With r²SCAN+U, we obtain for CeP5O14 in P1, triclinic a saturation magnetisation μ_0M_s of 0.042 T. Calculations on NaYPuBr6 in P-31c with r²SCAN+rVV10 yield a saturation magnetisation μ_0M_s of 0.24 T. With DFT-r2SCAN, we obtain for La2PdSn2 in C2/m, monoclinic a saturation magnetisation μ_0M_s of 0.017 T and a spin polarization ratio at the Fermi level of 31 %. With DFT-r2SCAN, we obtain for Sc7Cu2Te2 in Imm2 a saturation magnetisation μ_0M_s of 0.093 T and a spin polarization ratio at the Fermi level of 19 %. Calculations on NiCoSe4 in P2_1/c, monoclinic with DFT-r2SCAN yield a saturation magnetisation μ_0M_s of 0.11 T and a spin polarization ratio at the Fermi level of 100 %. With r²SCAN+U, we obtain for RbPuSn2Br8 in P-1, triclinic a saturation magnetisation μ_0M_s of 0.13 T. With r²SCAN+U, we obtain for KTl2CeBr6 in P2_1/c, monoclinic a saturation magnetisation μ_0M_s of 0.031 T. With DFT-r2SCAN, we obtain for YFePt6 in P4/mmm, tetragonal a saturation magnetisation μ_0M_s of 0.47 T and a spin polarization ratio at the Fermi level of -4 %. Calculations on ZrTiFe2 in P4/mmm, tetragonal with DFT-r2SCAN yield a saturation magnetisation μ_0M_s of 0.26 T and a spin polarization ratio at the Fermi level of -23 %. With DFT-r2SCAN, we obtain for CeBePuN3 in P2_1/m, monoclinic a saturation magnetisation μ_0M_s of 0.71 T and a spin polarization ratio at the Fermi level of 96 %. Calculations on FrMoCl6 in C2/c with r²SCAN+U+rVV10 yield a saturation magnetisation μ_0M_s of 0.051 T. Calculations on CrNi6Rh in P-6m2, hexagonal with DFT-r2SCAN yield a saturation magnetisation μ_0M_s of 1.11 T and a spin polarization ratio at the Fermi level of -22 %. With r²SCAN+rVV10, we obtain for PaH3F9 in Cc, monoclinic a saturation magnetisation μ_0M_s of 0.066 T. With DFT-r2SCAN, we obtain for Np2BrF6 in C2/m a saturation magnetisation μ_0M_s of 0.56 T. Calculations on Ca2AlTiO6 in P2_1/c, monoclinic with DFT-r2SCAN yield a saturation magnetisation μ_0M_s of 0.11 T and a spin polarization ratio at the Fermi level of -99 %. With r²SCAN+U, we obtain for Cs2MnO4 in Pnma, orthorhombic a saturation magnetisation μ_0M_s of 0.079 T. Calculations on LaCoPN in P4/nmm with DFT-r2SCAN yield a saturation magnetisation μ_0M_s of 0.11 T and a spin polarization ratio at the Fermi level of 21 %. Calculations on RbAu2F8 in P-1, triclinic with DFT-r2SCAN yield a saturation magnetisation μ_0M_s of 0.067 T and a spin polarization ratio at the Fermi level of -99 %. With DFT-r2SCAN, we obtain for Ag5OF4 in I4/m, tetragonal a saturation magnetisation μ_0M_s of 0.082 T and a spin polarization ratio at the Fermi level of -84 %. Calculations on CaMnFeC2 in I-4m2, tetragonal with DFT-r2SCAN yield a saturation magnetisation μ_0M_s of 0.53 T and a spin polarization ratio at the Fermi level of -45 %. Calculations on Mn2Rh4GaGe in R-3m, rhombohedral with DFT-r2SCAN yield a saturation magnetisation μ_0M_s of 0.98 T and a spin polarization ratio at the Fermi level of 48 %. Calculations on La2Ni3RuSb4 in P-4m2 with DFT-r2SCAN yield a saturation magnetisation μ_0M_s of 0.059 T and a spin polarization ratio at the Fermi level of 6 %. Calculations on YMg14Zr in P-6m2, hexagonal with DFT-r2SCAN yield a saturation magnetisation μ_0M_s of 0.048 T and a spin polarization ratio at the Fermi level of 8 %. Calculations on Zr3Co7Ni2 in R-3m, rhombohedral with DFT-r2SCAN yield a saturation magnetisation μ_0M_s of 0.63 T and a spin polarization ratio at the Fermi level of -10 %.